DFT results

4H-SiC, C self-interstitial, net spin 2 μB at charge 0 and 1 μB at charge -1, in a metastable form at charge -1
functional: DD-r2SCAN
remark: the spin is unsure; such values missed their lab check
emission linewidth at 0 K for hole capture by the -1 charge state: 0.43 eV

GaN, Re-for-Ga substitution, net spin 1 μB at charge +3 and 2 μB at charge +2
functional: DD-r2SCAN
remark: such values missed their lab check
emission FWHM at 0 K for electron capture in charge state +3: 0.46 eV

β-Si3N4 (P63/m), interstitial Fe, net spin 2 μB at charge 0 and 3 μB at charge -1, in a metastable form at charge 0
functional: HISS
remark: a lower electronic state was found; such values missed their lab check
emission FWHM at 0 K for electron capture in charge state 0: 0.40 eV
emission linewidth at 0 K for hole capture by the -1 charge state: 0.47 eV

monoclinic HfO$_2$ (P2$_1$/c), Zr-for-Hf substitution complexed with an O vacancy defect, on the O site with 4 Hf neighbours at a mean 2.20 Å, net spin 0 μB at charge 0 and 1 μB at charge -1
functional: DD-r2SCAN
remark: the host also self-traps holes; such values missed their lab check
emission linewidth at 0 K for hole capture by the -1 charge state: 0.49 eV

m-ZrO$_2$, Ru-for-Zr substitution, net spin 2 μB at charge 0 and 1 μB at charge -1
functional: DD-r2SCAN
remark: the host also self-traps holes; such values missed their lab check
emission linewidth at 0 K for hole capture by the -1 charge state: 0.53 eV

HfZrO$_4$ (Pc), Mn-for-Hf substitution, net spin 4 μB at charge -1 and 5 μB at charge -2
functional: HSE06 hybrid DFT
remark: the host also self-traps holes; such values missed their lab check
emission linewidth at 0 K for hole capture by the -2 charge state: 0.55 eV

alpha-quartz SiO$_2$, Os-for-Si substitution, net spin 2 μB at charge +2 and 1 μB at charge +1
functional: HISS
remark: the spin is unsure; such values missed their lab check
emission FWHM at 0 K for electron capture in charge state +2: 0.59 eV

Si, substitutional Au atom complexed with a substitutional Te atom, net spin 2 μB at charge +1 and 1 μB at charge 0
functional: HISS
remark: the spin is unsure; such values missed their lab check
emission FWHM at 0 K for electron capture in charge state +1: 0.11 eV
emission linewidth at 0 K for hole capture by the 0 charge state: 0.12 eV